compound & symmetry & case & theory & remark & result \\
\hline
L12 NbZn3 & Pm-3m & - & PBEsol & without LO-TO splitting & top optical phonon 249 cm-1 \\
Cs2Rb3AgO2Te & Pmm2 & - & PBEsol & - & mean electron mass 0.52 m_e \\
MgCd4Te5 & I-4m2 & -3% biaxial strain in the (001) plane, other dimensions held & optB88-vdW & - & calculated smallest direct gap 0.989 eV \\
VZrCN & R3m & - & r2SCAN & - & energy of formation -1.12 eV/atom \\
Al4As3Sb & Pmm2 & biaxially strained by -0.5% in the (001) plane & MS1 & - & volume 24.6 Å³/atom \\
lutetium indium tungsten oxide LuInW2O8 & P-3m1 & - & r2SCAN & - & calculated smallest direct gap 4.083 eV \\
Sn2S3Te & P3m1 & - & LDA & - & density of states within about 0.2 eV of the Fermi level 0.285 states/eV per atom \\
Ta-Nb-Co-Al compound TaNbCo4Al6 & I4/mmm & biaxially strained by -1% in the (100) plane & HSE06 & - & density of states within about 0.4 eV of the Fermi level 0.310 states/eV per atom; energy relative to the unstrained cell 2.840 meV/atom; mean in-plane stress, positive in tension -3.474 GPa \\
yttrium silver telluride Y2Ag2Te & P-6m2 & - & LDA & - & density of states within about 0.2 eV of the Fermi level 0.971 states/eV per atom \\
Co-Ni compound CoNi2 & I4/mmm & (001) biaxial strain, ε_∥ = +1%, ε_⊥ = 0 & mBEEF & - & net moment 1.08 μB/atom \\
SbSO & I4/mmm & [110] axis strained uniaxially by -1% & PET-MAD-S 1.6 (machine-learned potential) & - & energy relative to the unstrained cell 1.076 meV/atom; uniaxial stress, positive in tension -1.907 GPa \\
TiRu2Ni & P4/mmm & - & HSE03 & without LO-TO splitting & top optical phonon 254 cm-1 \\